Simulation summary

Within HSE06, Na24LaEr7Br48 (P-1) (remark: 4f levels left out) is found to have a calculated bandgap of 5.58 eV.
Within DD-r²SCANH with spin-orbit coupling, In4AsP3 (Amm2) is found to have a calculated bandgap of 1.17 eV.
Within HSE06, Cu3VTe3Se (R3m) is found to have a calculated bandgap of 1.20 eV.
Within r2SCAN, Ti5Cu (Cmmm) is found to have a calculated bandgap of 0.00 eV.
zinc-blende GaP (start: r²SCAN) was studied in GW (G0W0@r²SCAN), where its calculated bandgap equals 2.40 eV. When it is measured, the band gap is 2.25 eV (zincblende, indirect).
Within HSE06, HgGeTe (P3m1) is found to have a calculated bandgap of 0.00 eV.
Within r²SCANh, Na2CdSiS4 (Pmn21) (without spin polarization) is found to have a calculated bandgap of 3.22 eV.
CuScSe2 (P3m1) was studied in HSE06, where its calculated bandgap equals 1.57 eV.